Computed values

When Mg5ZnS2Te4 [P3m1] is calculated with M11, the calculated bandgap energy is 6.90 eV.

We ran DFT-HSE06 on orthorhombic SnCaSeTe [Pmm2] and found that its calculated bandgap energy is 0.50 eV.

When monoclinic CoBr₃ [C2/m] (using the RhBr₃ cell parameters) is calculated with DFT-HSE06, the calculated bandgap energy is 2.45 eV.

When KIrTe2 [P-3m1] is calculated with DFT (LDA), the calculated bandgap energy is 0.65 eV.

We ran rMGGAC on tetragonal Li₄Cs₄Te₃Se [I4mm] and found that its calculated bandgap energy is 3.07 eV.

We ran DD-RSH-CAM+SOC on rhombohedral Pb₄GeS₄Se [R3m] and found that its calculated bandgap energy is 0.44 eV.

When hexagonal RhTiAs [P6̄2m] is calculated with r2SCAN+SOC, the calculated bandgap energy is 0.00 eV.

We ran rVV10+SOC on Ga3AlP2Sb2 [Cmm2] (+3% uniaxial strain along [001]) and found that its calculated bandgap energy is 0.00 eV.